Calculated properties

gallium nitride (GaN) [#136] by DD-r²SCANH => calculated E_g 3.55 eV; vs experiment: GaN (P63mc): band gap 3.4 eV (bulk)
Cl3 Hg1 I1 Pb2 [#8] by PBEsol => harmonic mean of the directional hole effective masses 0.511 m0, isotropic shear modulus μ (Hill approximation) 4.41 GPa, isotropic Young's modulus in the Voigt–Reuss–Hill (VRH) scheme 11.53 GPa, max. Γ phonon freq. (computed cell) 177.9 1/cm, Poisson's ratio from the Hill-averaged bulk and shear moduli 0.308, polycrystalline P-wave velocity 1.680 km s⁻¹
As3 Sn1 [#25] by LDA => softest optical mode frequency at q = 0 (negative if unstable) -115.0 1/cm
Be1 Hg3 Te4 [#215] by r2SCAN => V/N 31.8 Å³ per atom
Al1 As2 B3 P2 [#156], -1% biaxial strain in the (0001) plane by LDA => D(E) averaged from about 0.2 eV below to about 0.2 eV above E_F 0.237 states/eV per atom, strain energy 2.489 meV/atom, mean biaxial stress (tension positive) -1.883 GPa
silica (SiO2) [#5] by PBEsol => softest optical mode frequency at q = 0 (negative if unstable) 48.27 1/cm, relative permittivity ε_r (electronic contribution, averaged over directions) 2.060, directionally averaged long-wavelength refractive index 1.435; vs experiment: SiO2 (amorphous): electronic permittivity 2.13 (293 K, square of refractive index); SiO2 (quartz): refractive index 1.544 (at 589 nm, single tabulated index)
Cu1 Hf1 Pd1 Pt1 [#119] by PET-MAD-S 1.6 (machine-learned potential) (remark: without LO-TO splitting) => highest-frequency Γ mode without LO–TO splitting 183 1/cm
Mg1 O4 Sc2 [#74] by r2SCAN => V/N 11.8 Å³ per atom
vanadium(II) chloride (VCl2) [#12], +4.5% shear strain between [010] and [001] by rVV10 => max. Γ phonon freq. (computed cell) 303.4 1/cm, highest spin magnetic moment among all atomic sites 2.464 μB, strain energy 1.197 meV/atom, shear stress σ_s 0.403 GPa
Ba2CaCdC4O12 [Pm] by SevenNet-l3i5+D3(BJ) (machine-learned potential) (remark: without LO-TO splitting) => highest-frequency Γ mode without LO–TO splitting 1503 1/cm
anti-ThCr2Si2-type Gd2BiO2, +0.5% uniaxial strain along [001] by r2SCAN (remark: without LO-TO splitting) => highest-frequency Γ mode without LO–TO splitting 509 1/cm
Fe1 Ni5 [#10] by r2SCAN => V/N 10.7 Å³ per atom
Be4S3O [Amm2] by HSE06+BSE => index of refraction n at a wavelength of 589 nm accounting for electron-hole attraction 2.322
F6 Hf1 Mn1 [#148] by r²SCAN+rVV10 (remark: doubtful: it relaxed to a cell whose proportions differ from the given one's by over 8%) => harmonic mean of the directional hole effective masses 2.820 m0, highest spin magnetic moment among all atomic sites 4.434 μB
Ba1 Bi2 O2 Se3 Sr1 [#8] by vdW-DF3-opt1 (remark: doubtful: it includes the strain energy of another functional's geometry) => ΔE_mix vs. C2/m Sr2Bi2O2Se3 and C2/m Ba2Bi2O2Se3 4.546 meV/atom
Ag1 Ca1 I1 Te1 [#166] by r²SCAN+D3(BJ) => calculated E_g 2.45 eV
C1 Hf3 Si1 [#63] by PBEsol => ΔH_f -0.86 eV/atom
L11 CuNi by r2SCAN => V/N 10.9 Å³ per atom
Al2 B2 P3 Sb1 [#160] by TM => calculated minimum direct energy gap 0.842 eV
Au1 La1 O2 S1 [#4], -2.4% biaxial strain in the (001) plane by PBEsol => strain energy 6.473 meV/atom, mean biaxial stress (tension positive) -2.224 GPa
Pb2MgS2Se [I4/mmm] by PBEsol => calculated minimum direct energy gap 1.060 eV
C2 In1 Ti4 Zn1 [#187] by MACE-MPA-0 (machine-learned potential) => elastic tensor component C44 68.24 GPa, Poisson's ratio from the Hill-averaged bulk and shear moduli 0.274, polycrystalline P-wave velocity 6.393 km s⁻¹, shear sound speed (polycrystalline) 3.568 km s⁻¹, θ_D from elastic constants 484.0 K
NiPtBi2 [P-3m1] by PBEsol+DMFT => largest screened d-shell local moment in the paramagnetic phase 0.094 μB, instantaneous d-shell moment (maximum over sites) 0.972 μB, QP mass enhancement 1.210
Mo3 Ta1 W1 [#107] by r2SCAN => D(E) averaged from about 0.2 eV below to about 0.2 eV above E_F 0.351 states/eV per atom, ħω_p (directional average) 6.402 eV, in-plane Drude plasma frequency 6.545 eV, ω_p ∥ c 6.106 eV, bulk resistivity × MFP, directional mean 10.85 10⁻¹⁶ Ω m², resistivity–mean free path product in the basal plane 10.45 10⁻¹⁶ Ω m²